Task: estimate the HSE06 on r²SCAN geometries result for an O atom (bonded to 3 In and 1 Ga at 2.14 to 2.22 Å) in a-InGaZnO4 (cooling rate 270 K/ps) (pristine, quenched model 5) (remark: such values missed their lab check; a learned potential made the glass; the sign means little, as η is near 1).
Answer: quadrupole coupling C_Q of ¹⁷O -1.45 MHz